Simulation summary

formula & space group & case & functional & remark & result & experimental value \\
\hline
Pt5 Sb1 Si1 & P4/mmm & - & PBE & - & DOS near E$_F$ (about ±0.4 eV) 0.407 states/eV per atom & - \\
Hf2ZrTiN4 & Cmmm & - & PBEsol & - & DOS near E$_F$ (about ±0.4 eV) 0.354 states/eV per atom & - \\
As2 B1 Ga1 & P$\bar{4}$m2 & - & PBE & - & a 3.696 Å; lattice parameter c 5.443 Å & - \\
Ti3CN2 & I4/mmm & (001) surface, 6.4 Å film & PBE & - & WF 2.93 eV & - \\
LaPtInSi2 & Pmm2 & - & PET-MAD-S 1.6 (machine-learned potential) & - & E$_{form}$ -0.69 eV/atom & - \\
monoclinic zinc tungsten oxide & - & (0 0 1) surface plane, 10.0 Å thick layer & PW91 & doubtful: it includes the strain energy of another functional's geometry & γ$_{surf}$ 0.97 J/m^2 & - \\
Na6Cl5Br & C2/m & neutral Na vacancy (next to 1 Br and 5 Cl), 36-atom cell & PBEsol & - & average outward movement of the atoms coordinating the defect site 0.081 Å; largest atomic shift in the host crystal 0.169 Å & - \\
columbium carbide (NbC) & P6$_3$/mmc & (10$\bar{1}$0) surface plane, 10.8 Å thick layer & r2SCAN & - & WF 3.56 eV & NbC (Fm-3m): work function = 4.02 eV (298 K) \\